## Ti-Ga-Ru-Ir compound TiGaRuIr in #216, (1,1) superlattice
SevenNet-l3i5 (machine-learned potential) results
energy of formation: -0.76 eV/atom

## HoOH in #216
PBEsol results
energy of formation: -2.23 eV/atom

## Pt3Rb2Se2S2 in #65, (2,2) superlattice
MS2 results
remark: doubtful: it includes the strain energy of another functional's geometry
energy of formation: -0.67 eV/atom

## CsGdSe2 (cesium gadolinium selenide) in #166
PBEsol results
energy of formation: -1.75 eV/atom

## InSeH in Pm
MS0 results
remark: doubtful: it includes the strain energy of another functional's geometry
energy of formation: -0.36 eV/atom

## HfNbSi in Ima2
TM results
remark: doubtful: it includes the strain energy of another functional's geometry
energy of formation: -0.80 eV/atom

## Ag-In-Bi compound Ag4InBi in #216
r²SCAN results
energy of formation: 0.06 eV/atom

## PtAu5 in P4/mmm
PET-MAD-S 1.6 (machine-learned potential) results
energy of formation: 0.02 eV/atom